Simulation summary

r2SCAN+rVV10 predicts that Rb2PdI6 [Fm-3m] has a ħω_p of 0.70 eV, an rms Fermi velocity ⟨v_F²⟩^(1/2) of 2.13 ×10⁵ m/s and a ρ_0λ product of 256 ×10⁻¹⁶ Ω m².